{"formula": "α-quartz SiO2(0001) with 9.7 OH per nm², all in geminal Si(OH)2 pairs", "case": "etch step (*O)2Si(OH)2 + HCl(g) → (*O)SiCl(OH)2 + *OH (HCl breaking the Si-O back bond), simulation cell with a 1.44 nm² cross-section parallel to the surface", "xc": "transition-state theory on rev-vdW-DF2//r2SCAN+rVV10", "remark": "r2SCAN+rVV10 missed its lab check on barriers", "base-10 logarithm of the forward rate per unoccupied site in s⁻¹, from the gas at 1 Torr, 25 °C": -25.1, "base-10 logarithm of the forward rate per unoccupied site in s⁻¹, from the gas at 1 Torr, 250 °C": -13.4, "base-10 logarithm of the forward rate per unoccupied site in s⁻¹, from the gas at 1 Torr, 600 °C": -7.1, "log10 of the rate constant (s⁻¹) from the adsorbed state at 25 °C": -18.8, "log10 of the rate constant (s⁻¹) from the adsorbed state at 250 °C": -5.9}
{"formula": "AlN(0001) with 0.75 ML NH2 + 0.25 ML NH3 on the surface Al atoms", "case": "reaction N-H* + Hf(OtBu)4 → N-Hf(OtBu)3* + tBuOH (Hf(OtBu)4 = tetrakis(tert-butoxo)hafnium), cell footprint 1.00 nm²", "xc": "r2SCAN+rVV10", "remark": "crowded by its periodic images; the polar slab has an unscreened field", "Bader atomic charge of the Hf atom taking part in the reaction, at the transition state [e]": 2.66, "Bader atomic charge of the O atom taking part in the reaction, at the transition state [e]": -1.22}
{"formula": "half-monolayer (2×1) phase of O in triply coordinated sites on Mo(110)", "case": "Zn atom (bonded to 2 C, and to 3 Mo of the surface) of intact adsorbed ZnEt2, coverage 0.89 × 10¹⁴ cm⁻²", "xc": "r2SCAN ΔSCF on r2SCAN+rVV10 geometries", "remark": "its lab check passed, but had no case like this; its calibration, in a metal, may not carry over; at best metastable, as a reacted form is lower", "Zn 2p3/2 core-level binding energy (CLBE, Fermi-level reference, aligned to one measured peak) [eV]": 1021.23}
{"formula": "an extra Cu atom in amorphous SiOₓ with x = 1.5", "case": "charge +1, mean over cells", "xc": "PBEsol on r2SCAN geometries", "remark": "not checked against measurements; the glass is a bond-switching model", "E_m (10 Å, from lowest-energy site) [eV]": 0.83}
{"formula": "gas-phase dissociative ionization e⁻ + AlMe(Me-amd) → AlMe + Me-amd⁺ (rearranged) + 2 e⁻", "case": "Me-amd: N,N'-dimethylacetamidinato", "xc": "B2GP-PLYP-D3(BJ)//ωB97X-D3(BJ)", "remark": "not checked against measurements", "thermodynamic energy threshold E_thr at 0 K [eV]": 11.60}
{"formula": "amorphous InGaZnO4 cooled from the melt at 3 K/ps", "case": "O atom (bonded to 2 In and 2 Zn at 2.00 to 2.25 Å), melt-quench model no. 4, without defects", "xc": "r2SCAN with semicore states", "remark": "such values missed their lab check; a learned potential made the glass", "¹⁷O quadrupolar coupling constant C_Q [MHz]": 1.85}
{"formula": "Ru_5 on β-Mo2N-structured tetragonal W2N(001), bare surface", "xc": "GGA-PBEsol", "remark": "the surface is metastable, as it has a lower form; the same calculation in r2SCAN+rVV10 missed its lab check; reactions weren't searched for, so a lower one may exist", "energy of the surface-bond-breaking configuration relative to the lowest-energy intact configuration [eV]": -2.56}
{"formula": "gaseous RhClBr", "case": "name: bromochlororhodium", "xc": "ωB97M-V//ωB97X-D3(BJ)", "spin multiplicity of the ground state": 4}
{"formula": "2×1-reconstructed Si(100) with both atoms of each dimer terminated by one Cl apiece", "case": "reaction PH3 → PH2* + H* (opening one of the surface's Si-Si bonds), 1.18 nm² surface unit cell, gas-phase pressure of 10 Pa", "xc": "transition-state theory on optB88-vdW//r2SCAN+rVV10", "remark": "r2SCAN+rVV10 missed its lab check on sticking probabilities; the product can fall back, so it assumes a further step that takes 1 s; with estimated vibrations", "log10 of the net turnover frequency in s⁻¹ at 150 °C, neglecting competing reactions": -18.7, "log10 of the net turnover frequency in s⁻¹ at 250 °C, neglecting competing reactions": -16.9, "log10 of the net turnover frequency in s⁻¹ at 350 °C, neglecting competing reactions": -16.3, "log10 of the net turnover frequency in s⁻¹ at 450 °C, neglecting competing reactions": -15.8}
{"formula": "Si(001) channel with Al-doped HfO2/SiO2 as gate dielectric", "case": "O atom (bonded to 2 Si at 1.62 to 1.63 Å with an angle of 125°; 2.5 Å into the amorphous SiO2 from the SiO2/HfO2 interface nearest the channel's upper face) in a stack", "xc": "HSE06 ΔSCF", "remark": "atoms' shifts narrowly missed their lab check; one small model of the interface", "O 1s core-level shift relative to the mean binding energy inside the amorphous SiO2 on the channel's top face [eV]": 0.30}
{"formula": "polar orthorhombic (Pca21) HfO2 with Ca on 3.12% of the cation sites and compensating vacancies on 1.56% of the O sites", "case": "(111) film at +1% biaxial strain, one quasi-random Hf31CaO63 cell, uniform polarization reversal through the tetragonal structure", "xc": "r²SCAN", "remark": "not checked against measurements; the tetragonal structure is no minimum here, so the path may pass by others", "ferroelectric switching barrier [meV per formula unit]": 61.1, "energy of the switched state relative to the initial state, with the dopant sites unchanged [meV per formula unit]": 13.2, "switched charge density along c divided by two (P_s) [μC/cm²]": 45.6}
{"formula": "Au1 La2", "sg": "No. 62", "case": "geometry optimized at the r²SCAN level, axis convention b < a < c", "xc": "r²SCAN", "(ρ₀λ)_a, constant mean free path [×10⁻¹⁶ Ω m²]": 18.1, "b-axis ρ₀λ figure of merit in the constant-mean-free-path approximation [×10⁻¹⁶ Ω m²]": 16.2, "resistivity–mean free path product for transport along c, constant-λ approximation [×10⁻¹⁶ Ω m²]": 36.4, "resistivity-mean free path product ρλ in the constant-λ approximation (from the orientationally averaged conductivity) [×10⁻¹⁶ Ω m²]": 20.8}